First-principles data

formula & case & method & remark & result \\
\hline
a-InGaZnO$_4$ (low density, 4.75 g/cc) & In atom (bonded to 5 O at 2.06 to 2.23 Å), quenched sample no. 2, free of defects & HSE06 on r2SCAN geometries & such values missed their lab check, which had only other elements; a learned potential made the glass & C_Q(¹¹⁵In) -172 MHz \\
amorphous CaMgSi2O6 & - & DD-PBE0 on r2SCAN+rVV10 cells & a learned potential made the glass & theoretical E$_g$ (tail states included) 7.95 eV \\